Formula & System & Method & Remark & Result \\
\hline
gallium zinc oxide (amorphous, 1 Ga per 2 Zn) & Ga atom (with a share of the trapped electrons; neighbours O at 1.87, 1.89 and 1.99 Å; nearest metal Zn at 2.40 Å; 1.77 Å from the defect) at an O vacancy with one H 3.8 Å away (charge -1; as H on metal; the missing O was bonded to 2 Ga and 1 Zn; the metals nearest to the vacant site are Zn at 1.7 Å, Ga at 1.8 Å, Zn at 2.1 Å, Zn at 2.4 Å and Zn at 2.8 Å) & r2SCAN meta-GGA & such values missed their lab check; a learned potential made the glass; metals trap two of the electrons, and in HSE06 such forms are almost never as stable as charge +1 & quadrupole interaction constant C_Q of the ⁷¹Ga nucleus -27.5 MHz; quadrupole asymmetry parameter η 0.67 \\
amorphous Ga2O3 & Ga atom (with a share of the trapped electrons; neighbours O at 1.81, 1.85 and 2.02 Å; nearest metal Ga at 2.40 Å; 1.7 Å from the defect) at an O vacancy with one H 2.3 Å away (charge -1; as H on metal; the missing O was bonded to 3 Ga; the metals nearest to the vacant site are Ga at 1.0 Å, Ga at 1.7 Å, Ga at 3.0 Å, Ga at 3.5 Å and Ga at 3.6 Å) & HSE06 on r²SCAN geometries & such values missed their lab check; a learned potential made the glass; metals trap two of the electrons; includes a lasting rearrangement of the glass & quadrupole interaction constant C_Q of the ⁷¹Ga nucleus 41.5 MHz; quadrupole asymmetry parameter η 0.26 \\
indium gallium oxide (amorphous, 1 In per 5 Ga) & Ga atom (bonded to 4 O at 1.84 to 1.90 Å), non-defective cell, melt-quench realization 6 & LAK on r²SCAN geometries & such values missed their lab check; a learned potential made the glass & quadrupole interaction constant C_Q of the ⁷¹Ga nucleus 17.0 MHz \\
gallium zinc oxide (amorphous, 2 Ga per 1 Zn) & Ga atom (bonded to 4 O; 3.85 Å from the defect) at an O vacancy (charge 0; the missing O was bonded to 2 Ga and 1 Zn; nearest metals Ga at 1.7 Å, Zn at 1.7 Å, Ga at 2.4 Å, Ga at 3.2 Å and Ga at 3.5 Å) & HSE06 on r²SCAN geometries & such values missed their lab check; a learned potential made the glass & quadrupole interaction constant C_Q of the ⁷¹Ga nucleus -12.1 MHz \\